Calculated properties

Compound & System & Functional & Remark & Result \\
\hline
α-quartz SiO2(0001) with 9.7 geminal silanols per nm² & etch step (*O)2Si(OH)2 + H2O(g) → (*O)Si(OH)3 + *OH (H2O breaking the Si-O back bond, with a neighbouring group of the surface as the proton's relay), 1.44 nm² cell & transition-state theory on RPBE//r2SCAN+rVV10 & r2SCAN+rVV10 missed its lab check on barriers; a higher saddle may lie on the way & log10 of the reaction rate per free site in s⁻¹ from the gas phase at 1 Torr and 25 °C -33.5; log10 of the reaction rate per free site in s⁻¹ from the gas phase at 1 Torr and 250 °C -18.6; log10 of the reaction rate per free site in s⁻¹ from the gas phase at 1 Torr and 600 °C -10.6; log10 of the forward rate constant (s⁻¹) at 25 °C, starting from the adsorbed reactant -26.3; log10 of the forward rate constant (s⁻¹) at 250 °C, starting from the adsorbed reactant -10.1 \\
bare Si(001)-2×1 in a supercell containing four dimers & reaction Si2H6(g) → Si2H5* + H* (dissociative adsorption) at the two atoms of one dimer (bare Si and bare Si), A = 1.18 nm² per surface cell & transition-state theory on RPBE//r2SCAN+rVV10 & r2SCAN+rVV10 missed its lab check on barriers & log10 of the reaction rate per free site in s⁻¹ from the gas at 1 Torr and 400 °C -1.5; log10 of the reaction rate per free site in s⁻¹ from the gas at 1 Torr and 600 °C -0.8; log10 of the reaction rate per free site in s⁻¹ from the gas at 1 Torr and 800 °C -0.4; log10 of the reaction rate per free site in s⁻¹ from the gas at 1 Torr and 1000 °C 0.0 \\